When ZnBeTe₂ (#122) (pair: Be Zn) is calculated with a learned potential, in random cells that it relaxed and DFT didn't, the chemical ordering energy from an ML potential on its own optimized structures, without DFT reoptimization is 11 meV/atom. We ran a learned potential, in random cells that it relaxed and DFT didn't on BiInTe₂ (#166) (pair: Bi In) and found that its chemical ordering energy from an ML potential on its own optimized structures, without DFT reoptimization is 7 meV/atom. We ran a learned potential, in random cells that it relaxed and DFT didn't on CoNiGa2 (Fm-3m) (pair: Co Ni) and found that its chemical ordering energy from an ML potential on its own optimized structures, without DFT reoptimization is -11 meV/atom. When kesterite-type Ag₂ZnGeS₄ (pair: Ag Zn) is calculated with a learned potential, in random cells that it relaxed and DFT didn't, the chemical ordering energy from an ML potential on its own optimized structures, without DFT reoptimization is 39 meV/atom.